{"formula": "Ir₂Cu₂S₅O", "sg": "#1", "xc": "SevenNet-l3i5 (machine-learned potential)", "Voigt–Reuss–Hill shear modulus [GPa]": 19.84, "VRH Young's modulus [GPa]": 54.77, "highest zone-center phonon frequency of the computed cell [1/cm]": 533.0, "Poisson's ratio (Voigt–Reuss–Hill average)": 0.380, "polycrystalline longitudinal sound velocity [km/s]": 3.877, "polycrystalline transverse sound velocity [km/s]": 1.704}
{"formula": "Rh2Cu5", "sg": "C2/c", "xc": "PET-OMat-S (machine-learned potential)", "Voigt–Reuss–Hill shear modulus [GPa]": 51.62, "VRH Young's modulus [GPa]": 140.5, "Poisson's ratio (Voigt–Reuss–Hill average)": 0.360, "polycrystalline longitudinal sound velocity [km/s]": 4.900, "polycrystalline transverse sound velocity [km/s]": 2.289, "Debye temperature derived from elastic moduli [K]": 329.7}
{"formula": "Cs3Au2I", "sg": "P4/mmm", "xc": "PET-OMat-S (machine-learned potential)", "Voigt–Reuss–Hill shear modulus [GPa]": 6.02, "VRH Young's modulus [GPa]": 14.91, "C11 [GPa]": 19.92, "C12 [GPa]": 4.07, "C13 [GPa]": 4.68, "C33 [GPa]": 18.78}
{"formula": "Pb₂CdSe₃", "sg": "#71", "xc": "r2SCAN meta-GGA", "Voigt–Reuss–Hill shear modulus [GPa]": 24.59, "VRH Young's modulus [GPa]": 64.24, "Poisson's ratio (Voigt–Reuss–Hill average)": 0.306, "polycrystalline longitudinal sound velocity [km/s]": 3.373, "polycrystalline transverse sound velocity [km/s]": 1.782, "Debye temperature derived from elastic moduli [K]": 197.0}
{"formula": "KRhS2", "sg": "C2/m", "xc": "r2SCAN meta-GGA", "Voigt–Reuss–Hill shear modulus [GPa]": 39.59, "VRH Young's modulus [GPa]": 100.5, "C11 [GPa]": 142.1, "C12 [GPa]": 51.38, "C13 [GPa]": 38.80, "C33 [GPa]": 115.0}
{"formula": "CaLa2Pt2PdSn3", "sg": "Amm2", "xc": "PET-OMat-S (machine-learned potential)", "Voigt–Reuss–Hill shear modulus [GPa]": 36.52, "VRH Young's modulus [GPa]": 95.51, "Poisson's ratio (Voigt–Reuss–Hill average)": 0.307, "polycrystalline longitudinal sound velocity [km/s]": 3.799, "polycrystalline transverse sound velocity [km/s]": 2.003, "Debye temperature derived from elastic moduli [K]": 232.0}
{"formula": "Ni₃Pt", "sg": "#194", "xc": "EAM (force field)", "Voigt–Reuss–Hill shear modulus [GPa]": 63.51, "VRH Young's modulus [GPa]": 172.5, "C11 [GPa]": 303.6, "C12 [GPa]": 185.6, "C13 [GPa]": 135.0, "C33 [GPa]": 311.2}
{"formula": "In₄AlP₂Sb₃", "sg": "#44", "xc": "DFT (PBEsol)", "Voigt–Reuss–Hill shear modulus [GPa]": 24.91, "VRH Young's modulus [GPa]": 64.55, "Poisson's ratio (Voigt–Reuss–Hill average)": 0.296, "empirically estimated Vickers hardness [GPa]": 3.761, "polycrystalline longitudinal sound velocity [km/s]": 4.086, "polycrystalline transverse sound velocity [km/s]": 2.201}
{"formula": "SrZn₂P₂", "sg": "#139", "xc": "SevenNet-0 (machine-learned potential)", "Voigt–Reuss–Hill shear modulus [GPa]": 9.84, "VRH Young's modulus [GPa]": 27.73, "C11 [GPa]": 100.9, "C12 [GPa]": 36.75, "C13 [GPa]": 32.48, "C33 [GPa]": 64.72}
{"formula": "TaWMo₃", "sg": "#8", "xc": "EAM (force field)", "Voigt–Reuss–Hill shear modulus [GPa]": 117.0, "VRH Young's modulus [GPa]": 306.2, "Poisson's ratio (Voigt–Reuss–Hill average)": 0.308, "polycrystalline longitudinal sound velocity [km/s]": 5.598, "polycrystalline transverse sound velocity [km/s]": 2.950, "Debye temperature derived from elastic moduli [K]": 388.8}
{"formula": "Zn₄Si₄Bi₆SbP", "sg": "#1", "xc": "PET-OMat-S+D3(BJ) (machine-learned potential)", "Voigt–Reuss–Hill shear modulus [GPa]": 22.94, "VRH Young's modulus [GPa]": 59.47, "highest zone-center phonon frequency of the computed cell [1/cm]": 398.7, "formation energy referenced to the C2 phases of Zn₂Si₂Bi₃Sb and Zn₂Si₂Bi₃P [meV/atom]": 7.599, "Poisson's ratio (Voigt–Reuss–Hill average)": 0.296, "polycrystalline longitudinal sound velocity [km/s]": 3.485}
{"formula": "VW₂Ge₃Si₃", "sg": "#107", "xc": "MACE-MPA-0 (machine-learned potential)", "Voigt–Reuss–Hill shear modulus [GPa]": 130.9, "VRH Young's modulus [GPa]": 318.6, "C11 [GPa]": 344.1, "C12 [GPa]": 130.4, "C13 [GPa]": 91.50, "C33 [GPa]": 374.5}
{"formula": "MnGa₁₂", "sg": "#204", "xc": "MACE-MPA-0 (machine-learned potential)", "Voigt–Reuss–Hill shear modulus [GPa]": 18.67, "VRH Young's modulus [GPa]": 49.90, "C11 [GPa]": 74.69, "C12 [GPa]": 38.84, "C44 [GPa]": 19.19, "Poisson's ratio (Voigt–Reuss–Hill average)": 0.336}
{"formula": "BaInAgSSe₂", "sg": "#63", "xc": "MACE-MPA-0 (machine-learned potential)", "Voigt–Reuss–Hill shear modulus [GPa]": 15.47, "VRH Young's modulus [GPa]": 40.69, "highest zone-center phonon frequency of the computed cell [1/cm]": 232.3, "Poisson's ratio (Voigt–Reuss–Hill average)": 0.316, "polycrystalline longitudinal sound velocity [km/s]": 3.132, "polycrystalline transverse sound velocity [km/s]": 1.626}
{"formula": "In₂Al₄P₅As", "sg": "#156", "xc": "PET-OMat-S (machine-learned potential)", "Voigt–Reuss–Hill shear modulus [GPa]": 39.03, "VRH Young's modulus [GPa]": 98.90, "C11 [GPa]": 125.5, "C12 [GPa]": 48.41, "C13 [GPa]": 35.86, "C33 [GPa]": 145.4}
{"formula": "NiPd₅Si₃", "sg": "#38", "xc": "MACE-MPA-0 (machine-learned potential)", "Voigt–Reuss–Hill shear modulus [GPa]": 39.59, "VRH Young's modulus [GPa]": 110.0, "highest zone-center phonon frequency of the computed cell [1/cm]": 378.5, "Poisson's ratio (Voigt–Reuss–Hill average)": 0.389, "polycrystalline longitudinal sound velocity [km/s]": 4.957, "polycrystalline transverse sound velocity [km/s]": 2.111}